DFT results

Crystal; Case; Method; Remark; Adsorption energy before reaction, E(adsorbed) − E(separated) [eV]; Energy of the product at the best site found, relative to the separated reactants [eV]
silanol-terminated SiO2(101) in the α-cristobalite structure, α_OH = 4.9 OH/nm² (single silanols only); "reaction O-SiHMe2* + O3 → O-SiHMe(OOOMe)* (oxidant's insertion; following O-H* + SiH2Me2 → O-SiHMe2* + H2; the grafted Si is bonded to one O of the surface), 1.63 nm² slab cell"; RPBE//r2SCAN+rVV10; not checked against measurements; 0.08; -2.15